Calculated properties

[rev-vdW-DF2] acac adsorbed on Ru(10-11), acac: acetylacetonate: net adsorbate charge (Bader partitioning of the electron density) = -1.07 e, ΔΦ_ads at an area of 0.93 nm² per adsorbate = -0.93 eV, largest harmonic frequency of the adsorbed species = 3044 cm⁻¹
[rev-vdW-DF2] NCCN adsorbed on Mo(321): net adsorbate charge (Bader partitioning of the electron density) = -2.50 e, ΔΦ_ads at an area of 1.11 nm² per adsorbate = 0.13 eV, largest harmonic frequency of the adsorbed species = 1106 cm⁻¹